When Tl2BeF4 (Pnma) is calculated with DFT (r2SCAN), the highest polar longitudinal frequency is 864 cm-1.
We ran DFT (r2SCAN) on α-Tb2S3 and found that its highest polar longitudinal frequency is 347 cm-1.
When TaO(PO4) (Cc, no. 9) is calculated with DFT (r2SCAN), the highest polar longitudinal frequency is 1241 cm-1.
We ran DFT (r2SCAN) on the lead zirconium titanium oxide Pb2ZrTiO6 (P4mm, no. 99) and found that its highest polar longitudinal frequency is 808 cm-1.
We ran DFT (r2SCAN) on cubic Li2S and found that its highest polar longitudinal frequency is 469 cm-1.
We ran r2SCAN and r2SCAN+rVV10 on SbSe2 (C2/m) and found that its highest polar longitudinal frequency is 230 cm-1.
When Sr6BiAl(BO3)6 (R-3, no. 148) is calculated with DFT (r2SCAN), the highest polar longitudinal frequency is 1354 cm-1.
We ran r2SCAN and r2SCAN+rVV10 on BiAuSeS (R3m, no. 160) and found that its highest polar longitudinal frequency is 383 cm-1.
We ran r2SCAN and r2SCAN+rVV10 on the yttrium silver telluride YAg3Te3 (R-3, no. 148) and found that its highest polar longitudinal frequency is 173 cm-1.
We ran DFT (r2SCAN) on the zinc gallium aluminum selenide ZnGaAlSe4 (I-4, no. 82) and found that its highest polar longitudinal frequency is 395 cm-1.
We ran DFT (r2SCAN) on MgAgAs-type HfNiSn and found that its highest polar longitudinal frequency is 254 cm-1.
We ran DFT (r2SCAN) on MgS2O7 (P-1, no. 2) and found that its highest polar longitudinal frequency is 1382 cm-1.
We ran DFT (r2SCAN) on KSc2F7 (Cmmm) and found that its highest polar longitudinal frequency is 651 cm-1.
When TlMo2O2Cl7 (Pmmn) is calculated with r2SCAN+U+rVV10 and HSE06, the highest polar longitudinal frequency is 1050 cm-1.
We ran DFT (r2SCAN) on Ba3(BO3)As (P63/mmc, no. 194) and found that its highest polar longitudinal frequency is 1240 cm-1.
When the lithium gold fluoride LiAuF6 (R-3, no. 148) is calculated with DFT (r2SCAN), the highest polar longitudinal frequency is 669 cm-1.